First-principles data

Crystal; Space group; Functional; Result
Rh4Pt3Cu; C2/m, #12; DFT (r2SCAN); "ratio of absorption cross-section to particle volume for a small sphere suspended in water at wavelengths of 400 to 700 nm 9.0 μm²/μm³; ratio of absorption cross-section to particle volume for a small sphere suspended in water at wavelengths of 700 to 1350 nm 1.6 μm²/μm³"
Y2HfO5; P21/c, #14; DFT (r2SCAN); "calculated minimum direct band gap 4.77 eV; calculated band gap with SOC 4.67 eV"